Simulation summary

formula, functional, "W-O distance (new bond, first product) [Å]", BO_Mayer(W–O) of the new bond in product 1, Hirshfeld charge of W in the first product [e], H-C bond length in the second product (bond formed by the reaction) [Å], Mayer bond order of the new H-C bond in the second product
gas-phase protolysis WH2Cp2 + CH3C(O)OH → WH2(CH3C(O)O)Cp + CpH, ωB97X-D3(BJ), 2.07, 1.04, 0.32, 1.11, 0.92